DFT-PBE run on BeZn4Se5 in I-4m2, (100) facet, 4.0 Å film finished: mean nearest-neighbour distance = 2.329 Å, extent of the slab's atomic coordinates along the surface normal = 2.652 Å, shortest interatomic contact = 2.138 Å
DFT-PBEsol run on Sr2PdO3, (001)-cut slab, about 13 Å thick, with Ca for the outermost Sr finished: calculated smallest direct gap = 0.459 eV